Formula, Symmetry, System, Theory, Bader charge of the Cd atom in charge state 0 [e], Bader charge of the Cd atom in charge state -1 [e]
Al₃As₄In, #215, "Cd_In center, ordered phase of the alloy", r²SCAN, 0.53, 0.53